Simulation summary

Compound & Space group & System & Method & Remark & Result \\
\hline
Ag2MnCr2Se6 & C2/m & (13-1) surface, ending in AgSe3 over MnCr2, from the bulk band edges & r²SCAN & - & ionization energy 5.33 eV \\
2H-YCuO$_{2}$ & - & carbon-for-oxygen substitution & r2SCAN with HSE06 band edges & further charges may be stable & (0/1-) acceptor level above the valence band 2.20 eV; (0/1-) acceptor level below the conduction band 1.74 eV; (1-/2-) double acceptor level above the valence band 2.94 eV; (1-/2-) double acceptor level below the conduction band 1.00 eV \\
zinc-blende CdTe & F$\bar{4}$3m, no. 216 & hydrogen–gallium complex (H$_{i}$–Ga$_{Cd}$) & HSE & shallow levels aren't counted & highest stable charge state 2 e; most negative thermodynamically stable charge state 0 e \\
3C-SiC & F$\bar{4}$3m, no. 216 & sodium-for-silicon substitution & HSE & further charges may be stable & (0/1-) acceptor level above the valence band 1.68 eV; (0/1-) acceptor level below the conduction band 0.55 eV; (1-/2-) double acceptor level above the valence band 1.98 eV; (1-/2-) double acceptor level below the conduction band 0.25 eV \\
Lu$_{3}$AlO$_{6}$ & Cmc2$_{1}$, no. 36 & oxygen vacancy, site 8b at 0.16 0.02 0.27, in the growth that favours it most & r2SCAN with HSE06 band edges & further charges may be stable & defect formation energy at the valence band maximum (q = +2) -6.02 eV; defect formation energy at the valence band maximum (q = +1) -2.72 eV; defect formation energy at the valence band maximum (q = 0) 1.43 eV \\
ε-Ti$_{2}$N & P4$_{2}$/mnm, no. 136 & dilute Mo impurity & r²SCAN & it replaces Ti & ΔH$_{sol}$ at saturation 1.05 eV; volume change ΔV -0.5 Å³ per solute atom \\
CaMgSi & Pnma, no. 62 & neutral silicon vacancy, Si-rich & r²SCAN & - & unrelaxed E$_{form}$ 2.66 eV \\
Ga7AlP8 & F-43m & (110) surface, ending in Ga4P4 over Ga3AlP4, from the bulk band edges & HSE & - & ionization energy 5.83 eV \\
(0 0 1) Ta$_{6}$MoPt surface & I4/mmm, no. 139 & outermost layer half a plane of MoPt, subsurface 2 Ta & r²SCAN & - & workfunction 4.01 eV \\
Co2Ga2Ge & P-3m1 & (01-11) surface, ending in Ga over Co & r²SCAN & - & shift of the outer Ga atoms toward the vacuum, relative to the slab midplane -0.16 angstrom \\
(1 1 1) PtAs$_{2}$ surface & Pa$\bar{3}$, no. 205 & outermost layer 3 As, subsurface As, from the bulk band edges & r²SCAN & - & electron affinity (EA) 4.84 eV \\
LaH$_{2}$I & R$\bar{3}$m, no. 166 & - & r2SCAN+rVV10 & - & minimum lanthanum–hydrogen bond distance d$_{min}$ 2.38 angstrom; minimum hydrogen–iodine bond distance d$_{min}$ 3.24 angstrom \\